Calculated properties

Sn in the Ge(001) surface at a strain of −2% and Cl chemical potential Δμ = −0.02 eV | DFT (r2SCAN) | surface energy 0.253 J/m² | distance to a phase boundary 0.76 eV | segregation energy -0.322 eV